Computed values

Formula; Symmetry; System; Method; Remark; Result
Ta₄WC₅; C2/m; -; HSE06; -; theoretical band-gap energy 0.0 eV
Co4CuGa5; P4/mmm; -; r²SCAN+rVV10; doubtful: it includes the strain energy of another functional's geometry; formation energy per atom -0.2 eV per atom
YLuInSc₃Pd₆; Imm2; -; r²SCAN; -; "DOS near EF (about ±0.4 eV) 0.550 states/eV per atom; G_VRH 35.57 GPa; Young's modulus (Voigt–Reuss–Hill average) 96.67 GPa; alloy formation enthalpy from the Immm parent compounds YLu₂Sc₃Pd₆ and YIn₂Sc₃Pd₆ 9.191 meV per atom; Hill-averaged Poisson ratio 0.359; longitudinal sound speed in the polycrystalline material 4.353 km/s"
ZnB₂C₈N₈; P-3m1; -; LDA; doubtful: it includes the strain energy of another functional's geometry; formation energy per atom 0.3 eV per atom
Fe2PtPdNi2; P4/mmm; (101) surface, 7.7 Å film; PBEsol; -; work function 4.7 eV
TlInTiF₆; Cm; -; HSE06; -; "theoretical width of the largest electronic gap close to EF 4.107 eV; theoretical energy of the lowest unoccupied state relative to the highest occupied state 4.107 eV"
Pd₂Au₃CuSn₆; C2/m; -; PBEsol; -; formation energy per atom -0.3 eV per atom
(11-20) LaAgSeTe surface; R-3m; film 7.1 angstroms in thickness; HSE06; -; "⟨dNN⟩ 2.827 Å; slab thickness between the outermost nuclei 5.295 Å; minimum distance between any two atoms 2.770 Å"